{"compound": "trigonal Mo₃HfSe₂Te₆", "space_group": "P3m1, no. 156", "method": "HSE12s", "density of states within about 0.4 eV of the Fermi level [states/eV per atom]": 0.165}